Calculated properties

crystal	system	theory	remark	result
neutral Ne atom interacting with a neutral Nb atom in vacuum	collision treated classically, repulsive wall only, lowest state found, as a function of relative translational energy	scalar-relativistic r2SCAN	not checked against measurements	diffusion cross-section Q⁽¹⁾ at E = 100 eV 3.11 Å²; diffusion cross-section Q⁽¹⁾ at E = 300 eV 1.77 Å²; diffusion cross-section Q⁽¹⁾ at E = 1000 eV 0.900 Å²; diffusion cross-section Q⁽¹⁾ at E = 3000 eV 0.413 Å²
neutral Rb atom interacting with a neutral W atom in vacuum	collision treated classically, repulsive wall only, lowest state found, as a function of relative translational energy	scalar-relativistic r2SCAN	not checked against measurements	diffusion cross-section Q⁽¹⁾ at E = 100 eV 5.11 Å²; diffusion cross-section Q⁽¹⁾ at E = 300 eV 3.25 Å²; diffusion cross-section Q⁽¹⁾ at E = 1000 eV 1.83 Å²; diffusion cross-section Q⁽¹⁾ at E = 3000 eV 1.01 Å²
neutral S atom interacting with a neutral Rh atom in vacuum	collision treated classically, repulsive wall only, lowest state found, as a function of relative translational energy	scalar-relativistic CCSD(T)	not checked against measurements	diffusion cross-section Q⁽¹⁾ at E = 100 eV 3.62 Å²; diffusion cross-section Q⁽¹⁾ at E = 300 eV 2.32 Å²; diffusion cross-section Q⁽¹⁾ at E = 1000 eV 1.22 Å²; diffusion cross-section Q⁽¹⁾ at E = 3000 eV 0.589 Å²
an isolated pair of neutral Be and Xe atoms	lowest electronic state found, classical scattering by the repulsive part of the potential, by centre-of-mass energy	scalar-relativistic MP2	not checked against measurements	diffusion cross-section Q⁽¹⁾ at E = 100 eV 2.91 Å²; diffusion cross-section Q⁽¹⁾ at E = 300 eV 1.49 Å²
neutral H atom interacting with a neutral Ti atom in vacuum	collision treated classically, repulsive wall only, lowest state found, as a function of relative translational energy	scalar-relativistic MP2	not checked against measurements; less sure, as one determinant describes the pair poorly	diffusion cross-section Q⁽¹⁾ at E = 100 eV 0.797 Å²; diffusion cross-section Q⁽¹⁾ at E = 300 eV 0.355 Å²; diffusion cross-section Q⁽¹⁾ at E = 1000 eV 0.110 Å²; diffusion cross-section Q⁽¹⁾ at E = 3000 eV 0.0295 Å²
an isolated pair of neutral Te and Ba atoms	lowest electronic state found, classical scattering by the repulsive part of the potential, by centre-of-mass energy	scalar-relativistic ωB97M-V	not checked against measurements	diffusion cross-section Q⁽¹⁾ at E = 100 eV 6.56 Å²; diffusion cross-section Q⁽¹⁾ at E = 300 eV 4.00 Å²; diffusion cross-section Q⁽¹⁾ at E = 1000 eV 2.18 Å²; diffusion cross-section Q⁽¹⁾ at E = 3000 eV 1.15 Å²
neutral Si atom interacting with a neutral Cs atom in vacuum	collision treated classically, repulsive wall only, lowest state found, as a function of relative translational energy	scalar-relativistic ωB97M-V	not checked against measurements	diffusion cross-section Q⁽¹⁾ at E = 100 eV 4.71 Å²; diffusion cross-section Q⁽¹⁾ at E = 300 eV 2.65 Å²; diffusion cross-section Q⁽¹⁾ at E = 1000 eV 1.30 Å²; diffusion cross-section Q⁽¹⁾ at E = 3000 eV 0.609 Å²
neutral Ne atom interacting with a neutral Cd atom in vacuum	collision treated classically, repulsive wall only, lowest state found, as a function of relative translational energy	scalar-relativistic ωB97M-V	not checked against measurements	diffusion cross-section Q⁽¹⁾ at E = 100 eV 3.44 Å²; diffusion cross-section Q⁽¹⁾ at E = 300 eV 1.99 Å²; diffusion cross-section Q⁽¹⁾ at E = 1000 eV 0.979 Å²; diffusion cross-section Q⁽¹⁾ at E = 3000 eV 0.459 Å²
neutral Mn atom interacting with a neutral Zn atom in vacuum	collision treated classically, repulsive wall only, lowest state found, as a function of relative translational energy	scalar-relativistic ωB97M-V	not checked against measurements	diffusion cross-section Q⁽¹⁾ at E = 100 eV 3.51 Å²; diffusion cross-section Q⁽¹⁾ at E = 300 eV 2.09 Å²; diffusion cross-section Q⁽¹⁾ at E = 1000 eV 1.08 Å²; diffusion cross-section Q⁽¹⁾ at E = 3000 eV 0.569 Å²
neutral S atom interacting with a neutral Ir atom in vacuum	collision treated classically, repulsive wall only, lowest state found, as a function of relative translational energy	scalar-relativistic MP2	not checked against measurements	diffusion cross-section Q⁽¹⁾ at E = 100 eV 3.93 Å²; diffusion cross-section Q⁽¹⁾ at E = 300 eV 2.54 Å²; diffusion cross-section Q⁽¹⁾ at E = 1000 eV 1.38 Å²
neutral Mo atom interacting with a neutral Sn atom in vacuum	collision treated classically, repulsive wall only, lowest state found, as a function of relative translational energy	scalar-relativistic MP2	not checked against measurements; less sure, as one determinant describes the pair poorly	diffusion cross-section Q⁽¹⁾ at E = 100 eV 5.31 Å²; diffusion cross-section Q⁽¹⁾ at E = 300 eV 3.34 Å²; diffusion cross-section Q⁽¹⁾ at E = 1000 eV 1.87 Å²; diffusion cross-section Q⁽¹⁾ at E = 3000 eV 1.02 Å²
an isolated pair of neutral Ge and Sb atoms	lowest electronic state found, classical scattering by the repulsive part of the potential, by centre-of-mass energy	scalar-relativistic ωB97M-V	not checked against measurements	diffusion cross-section Q⁽¹⁾ at E = 100 eV 4.61 Å²; diffusion cross-section Q⁽¹⁾ at E = 300 eV 2.95 Å²; diffusion cross-section Q⁽¹⁾ at E = 1000 eV 1.66 Å²; diffusion cross-section Q⁽¹⁾ at E = 3000 eV 0.867 Å²